First-principles data

[DFT-PBE] Cd2Zn3S4Se in R3m, no. 160: elastic constant C13 = 37.83 GPa, elastic constant C33 = 111.8 GPa, elastic constant C44 = 19.53 GPa
[GFN1-xTB (tight binding)] GeSi9 in I-4m2: elastic constant C13 = 61.29 GPa, elastic constant C33 = 125.2 GPa, elastic constant C44 = 55.53 GPa, νH = 0.270, empirically estimated Vickers hardness = 6.815 GPa
[DFT-PBE] Cd5HgS2Se4 in P3m1: elastic constant C13 = 32.44 GPa, elastic constant C33 = 77.66 GPa, elastic constant C44 = 12.79 GPa
[DFT-PBE] VTaC2 in P4/mmm, no. 123: elastic constant C13 = 115.4 GPa, elastic constant C33 = 693.0 GPa, elastic constant C44 = 178.2 GPa
[DFT-PBEsol] Li2TaNbO6 in R-3, no. 148: elastic constant C13 = 103.6 GPa, elastic constant C33 = 284.4 GPa, elastic constant C44 = 111.3 GPa, νH = 0.226, longitudinal sound velocity vl (polycrystalline) = 6.817 km/s, transverse acoustic velocity vT in polycrystalline form = 4.057 km/s
[DFT-PBEsol] TiAgAl2 in P4/mmm, no. 123: elastic constant C13 = 104.9 GPa, elastic constant C33 = 137.1 GPa, elastic constant C44 = 78.74 GPa, νH = 0.313, longitudinal sound velocity vl (polycrystalline) = 5.799 km/s, transverse acoustic velocity vT in polycrystalline form = 3.023 km/s
[DFT-PBE] Al5PAs4 in R3m: elastic constant C13 = 34.80 GPa, elastic constant C33 = 141.0 GPa, elastic constant C44 = 36.41 GPa, νH = 0.254, empirically estimated Vickers hardness = 6.221 GPa, longitudinal sound velocity vl (polycrystalline) = 6.098 km/s
[DFT-PBE] InAl3O6 in R3: elastic constant C13 = 103.0 GPa, elastic constant C33 = 345.1 GPa, elastic constant C44 = 96.99 GPa
[DFT (LDA)] B2PN in P-4m2, no. 115: elastic constant C13 = 123.6 GPa, elastic constant C33 = 524.7 GPa, elastic constant C44 = 257.8 GPa, νH = 0.147, empirically estimated Vickers hardness = 33.61 GPa
[DFT-PBE] TaW3 in R-3m, no. 166: elastic constant C13 = 201.2 GPa, elastic constant C33 = 420.7 GPa, elastic constant C44 = 130.9 GPa, νH = 0.306, longitudinal sound velocity vl (polycrystalline) = 4.897 km/s, transverse acoustic velocity vT in polycrystalline form = 2.591 km/s
[DFT-PBE] In2AlP2As in P3m1, no. 156: elastic constant C13 = 32.97 GPa, elastic constant C33 = 122.2 GPa, elastic constant C44 = 28.22 GPa
[DFT (LDA)] CaSiGe in R3m: elastic constant C13 = 28.22 GPa, elastic constant C33 = 139.0 GPa, elastic constant C44 = 48.32 GPa, νH = 0.201, longitudinal sound velocity vl (polycrystalline) = 6.029 km/s, transverse acoustic velocity vT in polycrystalline form = 3.688 km/s
[DFT-PBEsol] Sr3Ti2RuO9 in P-3m1, no. 164: elastic constant C13 = 125.0 GPa, elastic constant C33 = 319.0 GPa, elastic constant C44 = 114.7 GPa, max. atomic spin moment ms = 1.014 μB, νH = 0.263, longitudinal sound velocity vl (polycrystalline) = 7.656 km/s
[PBE+D3(BJ)] Ga4Te2SeS in P3m1: elastic constant C13 = 12.09 GPa, elastic constant C33 = 37.84 GPa, elastic constant C44 = 9.59 GPa, νH = 0.253
[DFT-PBEsol] TiMoN2 in P-6m2, no. 187: elastic constant C13 = 147.4 GPa, elastic constant C33 = 767.7 GPa, elastic constant C44 = 223.4 GPa
[DFT-PBEsol] SrPtZnGa in R3m: elastic constant C13 = 25.33 GPa, elastic constant C33 = 85.76 GPa, elastic constant C44 = 15.69 GPa, νH = 0.316, longitudinal sound velocity vl (polycrystalline) = 3.649 km/s, transverse acoustic velocity vT in polycrystalline form = 1.892 km/s
[DFT-PBEsol] NiZnSn2 in P-3m1, no. 164: elastic constant C13 = 52.33 GPa, elastic constant C33 = 161.5 GPa, elastic constant C44 = 47.00 GPa
[DFT (LDA)] ScSi2TaO8 in I-4m2: elastic constant C13 = 155.5 GPa, elastic constant C33 = 507.0 GPa, elastic constant C44 = 113.6 GPa
[PBE+D3(BJ)] W4Se5Te3 in P3m1: elastic constant C13 = 14.44 GPa, elastic constant C33 = 71.18 GPa, elastic constant C44 = 25.45 GPa, νH = 0.184
[DFT-PBE] HfZr in R-3m, no. 166: elastic constant C13 = 62.84 GPa, elastic constant C33 = 181.7 GPa, elastic constant C44 = 32.86 GPa, νH = 0.334, longitudinal sound velocity vl (polycrystalline) = 3.967 km/s, transverse acoustic velocity vT in polycrystalline form = 1.982 km/s
[PBE+D3(BJ)] BiSbSe2Te in R3m, no. 160: elastic constant C13 = 26.32 GPa, elastic constant C33 = 47.81 GPa, elastic constant C44 = 33.16 GPa
[DFT-PBEsol] MgPbSSe in R3m, no. 160: elastic constant C13 = 46.40 GPa, elastic constant C33 = 104.0 GPa, elastic constant C44 = 41.68 GPa
[DFT-PBEsol] Cd2Zn3S3Se2 in R3m, no. 160: elastic constant C13 = 43.90 GPa, elastic constant C33 = 118.5 GPa, elastic constant C44 = 19.36 GPa, νH = 0.342, longitudinal sound velocity vl (polycrystalline) = 4.403 km/s, transverse acoustic velocity vT in polycrystalline form = 2.156 km/s
[DFT-PBEsol] Ni2PAs in P-6m2, no. 187: elastic constant C13 = 116.6 GPa, elastic constant C33 = 264.6 GPa, elastic constant C44 = 61.36 GPa, νH = 0.349, longitudinal sound velocity vl (polycrystalline) = 5.846 km/s, transverse acoustic velocity vT in polycrystalline form = 2.817 km/s